Calculated properties

GAM gives trigonal Se$_6$TaTiZr (space group P3m1) (+3% biaxial strain in the (0001) plane) a density of states within about 0.2 eV of the Fermi level of 0.465 states/eV per atom.

HSE06 hybrid DFT gives purple plague (AuAl2) (space group Fm-3m) (-1% uniaxial strain along [110]) a density of states within about 0.2 eV of the Fermi level of 0.259 states/eV per atom and a mean Fermi velocity of 12.75 10⁵ m/s.

AM05 gives Ti6PtIn (space group Pm-3) (at 1.5 GPa) a density of states within about 0.2 eV of the Fermi level of 1.209 states/eV per atom.

DFT (PBEsol) gives rhombohedral CHfNV (space group R3m) (-1.5% uniaxial strain along [1-100]) a density of states within about 0.2 eV of the Fermi level of 0.426 states/eV per atom, a mean Fermi velocity of 4.160 10⁵ m/s, an energy relative to the unstrained cell of 3.371 meV/atom and a uniaxial stress, positive in tension of -7.008 GPa.